rhombohedral NbTaLi$_{2}$O$_{6}$ [R3] / DFT-PBE / mixing energy relative to LiNbO$_{3}$ and LiTaO$_{3}$ in the R3c structure 2.444 meV per atom
rhombohedral Nb$_{3}$TaLi$_{4}$O$_{12}$ [R3] / optB88-vdW (remark: doubtful: it includes the strain energy of another functional's geometry) / mixing energy relative to LiNbO$_{3}$ and LiTaO$_{3}$ in the R3c structure 1.029 meV per atom